Calculated properties

According to r2SCAN ΔSCF, a Ga atom (neighbours O at 1.81, 1.81, 1.89 and 1.89 Å; nearest metal Ga at 3.05 Å) in InGaZnO4 (amorphous, low density, 4.75 g/cm³) (quenched sample no. 8, free of defects) (remark: not checked against measurements; a learned potential made the glass) has a core-level Ga 2p binding-energy shift (relative to its element's mean in the defect-free film) of -0.07 eV.